At the PBEsol level, the (001) surface of La3Y2Au3 [Immm] (10.9 Å film) shows a surface energy of 1.36 J/m2.

According to PBEsol, Pd3Cu2In [Cmmm, no. 65] has an elastic Debye temperature of 306.1 K.

At the rVV10 level, Sr2SeBr2 [R-3m] shows a bulk modulus of 22 GPa.

At the HLE17 level, CsUO3Br [P21/m, no. 11] (remark: doubtful) shows a hole mass (harmonic mean over directions) of 2.585 m_e.

At the HISS level, the (100) surface of EuC2 [I4/mmm] (5.7 Å film) shows a work function of 3.15 eV.

According to WC, a (110)-oriented surface of zinc-blende AlAs [F-43m, no. 216] (12.1 Å film) (remark: doubtful: it includes the strain energy of another functional's geometry) has a surface energy of 0.81 J/m2.

At the N12 level, a (010)-oriented surface of TlCdBr3 [Pnma, no. 62] (4.1 Å film) (remark: doubtful: it includes the strain energy of another functional's geometry) shows a surface energy of -0.01 J/m2.

According to PBEsol, the (0001) surface of 9R Li [R-3m] (5.0 Å film) has a density of states within about 0.2 eV of the Fermi level of 0.541 states/eV per atom.

At the PET-MAD-S 1.6 (machine-learned potential) level, a (010)-oriented surface of Ta3MoAs3P [Cm, no. 8] (6.7 Å film) shows a surface energy of 2.38 J/m2.

According to r²SCAN+SOC, a neutral Cu antisite on the Ge site (Cu_Ge) in Au8CuGe2 [C2/m, no. 12] (33-atom cell, from the pure elements) (remark: doubtful: it includes the strain energy of another functional's geometry) has a formation energy of -0.46 eV.

At the r2SCAN level, a neutral Nb vacancy (V_Nb) in ordered Ta0.5Nb0.5W3 [P4/mmm, no. 123] (32-atom cell) shows a density of states within about 0.4 eV of the Fermi level of 0.515 states/eV per atom.

At the WC level, Se-site Ga (Ga_Se) (4-fold site) in Bi2Se3O10 [C2/c, no. 15] (1 in 6) shows a calculated widest gap near the Fermi level of 2.753 eV and a calculated gap between filled and empty levels of 0.000 eV.